Calculated properties

According to r2SCAN meta-GGA, tetragonal AuHfSc [No. 99] has a formation energy from the elements of -0.51 eV per atom.